DFT results

When a Ga atom (bonded to 4 O; 2.14 Å from the defect) at an O vacancy (charge 0; the missing O was bonded to 3 Ga; nearest metals Ga at 1.4 Å, Ga at 1.7 Å, Ga at 2.1 Å, Ga at 3.5 Å and Ga at 3.5 Å) in a-InGaZnO (In:Ga:Zn = 1:3:2) is calculated with r²SCAN (remark: such values missed their lab check; a learned potential made the glass), the nuclear quadrupole coupling constant C_Q of ⁷¹Ga is -20.1 MHz and the quadrupolar asymmetry parameter ηQ is 0.33.
When a Ga atom (bonded to 4 O; to 5 O without the defect; 2.39 Å from the defect) at an O vacancy holding two H (charge +2; as one H on metal and a hydroxyl; the missing O was bonded to 2 In and 2 Ga; nearest metals Ga at 1.8 Å, In at 2.0 Å, Ga at 2.4 Å, In at 2.6 Å and In at 3.7 Å) in a-InGaZnO4 obtained at a quenching rate of 270 K ps⁻¹ is calculated with LAK on r²SCAN geometries (remark: such values missed their lab check; a learned potential made the glass), the nuclear quadrupole coupling constant C_Q of ⁷¹Ga is -12.4 MHz.
When a Ga atom (bonded to 5 O at 1.84 to 2.19 Å) in amorphous gallium zinc oxide with an atomic Ga:Zn ratio of 2:1 (defect-free quenched configuration #1) is calculated with LAK on r²SCAN geometries (remark: such values missed their lab check; a learned potential made the glass; the sign means little, as η is near 1), the nuclear quadrupole coupling constant C_Q of ⁷¹Ga is 15.4 MHz.
We ran HSE06 on r²SCAN geometries on a Ga atom (bonded to 5 O at 1.83 to 1.98 Å) in Ga2O3 in the amorphous phase (defect-free quenched configuration #1) (remark: such values missed their lab check; a learned potential made the glass; the sign means little, as η is near 1) and found that its nuclear quadrupole coupling constant C_Q of ⁷¹Ga is -17.5 MHz.
When a Ga atom (bonded to 4 O; 3.94 Å from the defect) at interstitial H (charge -1; as H on metal; nearest metals Zn at 1.7 Å, In at 2.0 Å, In at 2.6 Å, Zn at 3.0 Å and Ga at 3.1 Å) in amorphous In-Ga-Zn oxide (In:Ga:Zn = 1:2:1) is calculated with LAK on r²SCAN geometries (remark: such values missed their lab check; a learned potential made the glass; usually not the lowest form at this charge), the nuclear quadrupole coupling constant C_Q of ⁷¹Ga is -11.4 MHz.
When a Ga atom (bonded to 5 O; 3.74 Å from the defect) at interstitial H (charge -1; as H on metal; nearest metals In at 1.9 Å, In at 1.9 Å, Ga at 2.7 Å, Ga at 2.8 Å and Ga at 3.3 Å) in amorphous indium gallium oxide with an atomic In:Ga ratio of 1:2 is calculated with LAK on r²SCAN geometries (remark: such values missed their lab check; a learned potential made the glass; usually not the lowest form at this charge), the nuclear quadrupole coupling constant C_Q of ⁷¹Ga is -10.4 MHz.
We ran HSE06 on r²SCAN geometries on a Ga atom (bonded to 4 O at 1.83 to 1.97 Å) in a-InGaZnO (In:Ga:Zn = 2:1:2) (defect-free quenched configuration #3) (remark: such values missed their lab check; a learned potential made the glass) and found that its nuclear quadrupole coupling constant C_Q of ⁷¹Ga is 27.6 MHz.
We ran LAK on r²SCAN geometries on a Ga atom (bonded to 4 O; 3.77 Å from the defect) (the lower in coupling of 2 such) at an O vacancy holding one H (charge -1; as H on metal; the missing O was bonded to 1 In and 2 Ga; nearest metals Ga at 1.4 Å, In at 1.9 Å, Ga at 2.1 Å, In at 3.4 Å and Ga at 3.5 Å) in a-InGaZnO (In:Ga:Zn = 1:4:1) (remark: such values missed their lab check; a learned potential made the glass; metals trap two of the electrons, and in HSE06 such forms are almost never as stable as charge +1) and found that its nuclear quadrupole coupling constant C_Q of ⁷¹Ga is 25.4 MHz.
We ran r²SCAN with semicore states on a Ga atom (bonded to 4 O at 1.83 to 1.93 Å) in a-InGaZnO (In:Ga:Zn = 2:2:1) (defect-free quenched configuration #2) (remark: such values missed their lab check; a learned potential made the glass) and found that its nuclear quadrupole coupling constant C_Q of ⁷¹Ga is 19.1 MHz.
When a Ga atom (bonded to 4 O at 1.81 to 1.91 Å) (the higher in coupling of 2 such) in amorphous indium gallium oxide with an atomic In:Ga ratio of 2:1 (defect-free quenched configuration #1) is calculated with r²SCAN with semicore states (remark: such values missed their lab check; a learned potential made the glass), the nuclear quadrupole coupling constant C_Q of ⁷¹Ga is 21.6 MHz.
We ran r²SCAN on a Ga atom (bonded to 5 O; 3.85 Å from the defect) at interstitial H (charge +1; as a hydroxyl; nearest metals Ga at 2.4 Å, Ga at 2.6 Å, Ga at 2.6 Å, Ga at 2.8 Å and Ga at 3.4 Å) in amorphous gallium zinc oxide with an atomic Ga:Zn ratio of 5:1 (remark: such values missed their lab check; a learned potential made the glass; includes a lasting rearrangement of the glass) and found that its nuclear quadrupole coupling constant C_Q of ⁷¹Ga is 25.9 MHz and its quadrupolar asymmetry parameter ηQ is 0.27.
When a Ga atom (bonded to 5 O; 3.65 Å from the defect) at interstitial H (charge -1; as H on metal; nearest metals Zn at 1.7 Å, In at 1.9 Å, Zn at 2.3 Å, Zn at 2.9 Å and Ga at 3.1 Å) in a-InGaZnO (In:Ga:Zn = 1:1:2) is calculated with LAK on r²SCAN geometries (remark: such values missed their lab check; a learned potential made the glass; usually not the lowest form at this charge; includes a lasting rearrangement of the glass), the nuclear quadrupole coupling constant C_Q of ⁷¹Ga is 26.9 MHz.